[HSE06] monoclinic lanthanum orthoniobate, Ru-for-Nb substitution (Ru(Nb)), site fraction 1/4: substitution energy = 7.80 eV
[rev-vdW-DF2] PtSSe (#8), atomically thin sheet, 2-layer-thick film (remark: doubtful): electron affinity = 4.95 eV
[LDA] Ag2Au6Mn (#12) (remark: doubtful: it includes the strain energy of another functional's geometry): energy of formation = 0.01 eV per atom
[r2SCAN+D3(BJ)] α-beryllium dibromide, Se-for-Br substitution (Se(Br)), 5% Se doping: lattice constant a = 5.441 Å, lattice constant b = 10.49 Å, lattice constant c = 5.516 Å, mean distance from the doped site to its 2 nearest neighbours = 2.202 Å, change in volume per atom = -0.657 %
[SOGGA] AlB2 (P6/mmm), Au substituting for Al, 12.5% Au: density of states within about 0.4 eV of the Fermi level = 0.153 states/eV per atom
[HSE06] Al5Ru (#140), Si-for-Al substitution (Si(Al)) (2-fold site), 2.5% Si doping: density of states within about 0.4 eV of the Fermi level = 0.344 states/eV per atom
[WC] In3Ga2P5 (Imm2) (remark: doubtful: it includes the strain energy of another functional's geometry): energy of formation = -0.27 eV per atom
[PET-OMAD-S (machine-learned potential)] β-AuTi3, vanadium-for-Au substitution, site fraction 1/8: substitution energy = 1.86 eV
[mBJ] Al2NP (R3m): calculated widest gap near the Fermi level = 0.384 eV, calculated gap between filled and empty levels = 0.384 eV
[r2SCAN+rVV10] sulfuric anhydride (#14): calculated widest gap near the Fermi level = 6.124 eV, calculated gap between filled and empty levels = 6.124 eV
[PBEsol+SOC] Au2TiHf (#12): density of states within about 0.4 eV of the Fermi level = 0.870 states/eV per atom, largest spin moment on one atom = 0.888 μB, largest orbital moment on one atom, in size = 0.008 μB
[SCAN+rVV10] Y3Ag2Al (P4/mmm): density of states within about 0.4 eV of the Fermi level = 0.569 states/eV per atom
[r²SCAN] Sn3Ba2O8 (#12): mean electron mass = 0.38 electron masses
[r2SCAN+D3(BJ)-ATM] RhAgTe4 (P2/m), neutral Te vacancy (3-fold site), 24-atom cell, from the pure elements (remark: doubtful: it includes the strain energy of another functional's geometry): defect formation energy = 1.59 eV
[HSE06] AgAu3Ga4O8 (R-3m): volume = 12.1 Å³ per atom
[rev-vdW-DF2] Zr2Hf3Se7Te3 (#156), S-for-Se substitution (S(Se)) (site 6 of 7), site fraction 1/21 (remark: doubtful: it includes the strain energy of another functional's geometry): substitution energy = -0.56 eV
[PET-OMAD-S (machine-learned potential)] Sr3Au2Ge2 (C2/m): bulk modulus = 44 GPa
[optB88-vdW] TiHfP (#157), neutral P vacancy (V(P)) (next to 3 Hf and 6 Ti), 27-atom simulation cell: density of states within about 0.4 eV of the Fermi level = 0.624 states/eV per atom
[GGA-PBEsol] NbTaC2 (#129) (remark: without LO-TO splitting): top optical phonon = 656 cm⁻¹
[r2SCAN-L] Nb3Ta2C2N3 (#156), neutral N vacancy (V(N)) (site 2 of 3), 40-atom simulation cell: density of states within about 0.4 eV of the Fermi level = 0.438 states/eV per atom
[SevenNet-l3i5 (machine-learned potential)] CaAg2 (Imma), neutral Ca vacancy, 24-atom cell, Ag-rich: defect formation energy = 1.06 eV
[HSE06] Hf4NbMoC5N (P1): energy of formation = -0.73 eV per atom
[GGA-PBEsol] Au7Sb3 (#2), neutral Sb vacancy (V(Sb)) (8-fold site), 30-atom simulation cell: density of states within about 0.4 eV of the Fermi level = 0.383 states/eV per atom
[SevenNet-l3i5 (machine-learned potential)] GaAlCl4 (P21/c), (001) surface, 4.7 Å film: surface energy = 0.01 J/m²